Computed values

a-SiO$_2$ surface at a coverage of 4.1 OH/nm², band of the O-H stretch of OH bonded to Hf (one mode per cell) at the reacting site after the step (O)2Hf(NEtMe)2* + H2O → (O)2Hf(NEtMe)(OH)* + HNEtMe (earlier: Hf(NEtMe)4 binds at O-H and loses NEtMe as HNEtMe, then the grafted group loses NEtMe as HNEtMe to another O-H), computational cell 1.5 nm² in area
functional: DFT-PBEsol
remark: not checked against measurements; one small patch, and a learned potential made the glass; the product may have lower forms; rough, from few k-points
IR intensity per cell summed over both in-plane directions: 3.9 km/mol